Within rev-vdW-DF2, the band of the bend of OH bonded to Si (mixed with the Si-O stretch of OH bonded to Si; the higher in wavenumber of 2 such; one mode per cell) at the reacting site after the step O-H* + HfCl4 → O-HfCl3* + HCl on α-quartz SiO2(10-10) with 7.6 vicinal silanols per nm² (1.3 nm² cell) (remark: not checked against measurements; the product may have lower forms) is found to have an infrared intensity (per cell, field normal to the surface) of 14 km/mol.
The band of the N-H stretch of hydrogen-bonded NH2 bonded to Hf and Si (the lower in wavenumber of 2 such; one mode per cell) at the reacting site before the step N-H* + N-Hf(NH2)3* → (N)2Hf(NH2)2* + NH3 (earlier: HfCl4 binds at N-H and loses Cl as HCl, then NH3 replaces the grafted group's Cl with NH2, releasing HCl (three times)) on β-Si3N4(0001) with 6.0 NH2 and 6.0 NH per nm² (1.5 nm² cell) was studied in PBEsol (remark: not checked against measurements), where its infrared intensity (per cell, field normal to the surface) equals 21 km/mol.
Within r2SCAN+rVV10, the band of the Zn-C stretch of CH2 bonded to C and Zn (mixed with the Ga-O stretch of O bonded to Ga, In and Zn; one mode per cell) at the reacting site after the step O-H* + ZnEt2 → O-ZnEt* + C2H6 on InGaZnO4 (amorphous, surface OH: 6.9 nm⁻²) (1.2 nm² supercell) (remark: not checked against measurements; one small patch, and a learned potential made the glass; noisy force constants; the product may have lower forms) is found to have an infrared intensity (per cell, field normal to the surface) of 7.8 km/mol.
Within r2SCAN+rVV10, the band of the bend of SiH bonded to three Si (6 modes per cell) at the reacting site before the step Si-H* + SiMe3(NMe2) → Si-SiMe3* + HNMe2 on Si(110) with each topmost Si atom capped by a single H (1.3 nm² supercell) (remark: not checked against measurements) is found to have an infrared intensity (per cell, field normal to the surface) of 4.1 km/mol.